{"formula": "Ni2Al2Ge", "sg": "P-3m1", "xc": "GGA-PBEsol", "formation energy [eV atom⁻¹]": -0.50}
{"formula": "Sr2MgS3 (strontium magnesium sulfide)", "sg": "P-3m1", "xc": "PET-OMat-S (machine-learned potential)", "G_Hill [GPa]": 29.47, "VRH Young's modulus [GPa]": 74.87, "second-order elastic constant C11 [GPa]": 86.69, "second-order elastic constant C12 [GPa]": 39.14, "second-order elastic constant C13 [GPa]": 34.82, "second-order elastic constant C33 [GPa]": 97.90}